First-principles data

According to GGA-PBEsol, Mo₃FeN₄ in P2/m, monoclinic (remark: doubtful: it includes the strain energy of another functional's geometry) has an E_f of -0.4 eV atom⁻¹. At the GGA-PBEsol level, ordered Sc₀.₅In₀.₅Co₃N in P4/mmm, tetragonal shows an E_f of -0.3 eV atom⁻¹. According to GGA-PBEsol, Ta7Co6 in R-3m has an E_f of -0.3 eV atom⁻¹. According to revPBE, ordered Ga₀.₅Al₀.₅N in I4₁/amd, tetragonal (remark: doubtful: it includes the strain energy of another functional's geometry) has an E_f of -0.4 eV atom⁻¹. According to PET-OMat-S (machine-learned potential), Nb₂ZrC in P6₃/mmc, hexagonal has an E_f of -0.3 eV atom⁻¹. According to GGA-PBE, IrCo₂ in Immm, orthorhombic has an E_f of 0.0 eV atom⁻¹. According to revPBE, Mo₂PtNiSi₄ in Pm, monoclinic (remark: doubtful: it includes the strain energy of another functional's geometry) has an E_f of -0.4 eV atom⁻¹. At the GGA-PBEsol level, TiSiO₄ in P321, trigonal shows an E_f of -2.9 eV atom⁻¹. At the SevenNet-0 (machine-learned potential) level, IrCo3GeSi3 in R3 shows an E_f of -0.5 eV atom⁻¹. According to DFT-LDA, ordered SnMoS₃.₅Se₀.₅ in P3m1, trigonal (remark: doubtful: it includes the strain energy of another functional's geometry) has an E_f of -0.5 eV atom⁻¹. According to PET-MAD-S 1.6 (machine-learned potential), W₂Ag in Cmmm, orthorhombic (remark: doubtful: it relaxed to a cell whose proportions differ from the given one's by over 8%) has an E_f of 0.6 eV atom⁻¹. According to GGA-PBE, Pr₄NiIn in F4̄3m, cubic has an E_f of -0.3 eV atom⁻¹.